Formula  Symmetry  Functional  Remark  Result  measured
monoclinic Cd<sub>2</sub>ClP<sub>3</sub>  #15  DFT-PBE  -  orientationally averaged electronic relative permittivity ε<sub>r</sub>,∞ 8.511; n<sub>avg</sub> (long-wavelength limit, mean over directions) 2.917  -
orthorhombic GeO<sub>4</sub>Sn  #65  DFT-PBE  doubtful  orientationally averaged electronic relative permittivity ε<sub>r</sub>,∞ 4.884; n<sub>avg</sub> (long-wavelength limit, mean over directions) 2.210  -
Mg2SnSiN4  P21  DFT-r2SCAN  -  orientationally averaged electronic relative permittivity ε<sub>r</sub>,∞ 4.774; n<sub>avg</sub> (long-wavelength limit, mean over directions) 2.185  -
trigonal As<sub>2</sub>O<sub>6</sub>Pb  #162  DFT-PBE  -  orientationally averaged electronic relative permittivity ε<sub>r</sub>,∞ 4.537; n<sub>avg</sub> (long-wavelength limit, mean over directions) 2.130; n<sub>e</sub> − n<sub>o</sub> -0.017  refractive index 2.2 (average index)